Calculated properties

When the band of the Si-O stretch of OH bonded to Si (mixed with the motion of the slab's own bonds; 2 modes per cell) at the reacting site after the step O-HfCl3* + tBuOH → O-HfCl2(OtBu)* + HCl (earlier: HfCl4 binds at O-H and loses Cl as HCl) on Q³ α-cristobalite SiO₂(101) surface (4.9 SiOH nm⁻²) (supercell cross-section 1.6 nm²) is calculated with GGA-PBEsol (remark: not checked against measurements; the product may have lower forms), the out-of-plane IR intensity per cell is 42 km/mol.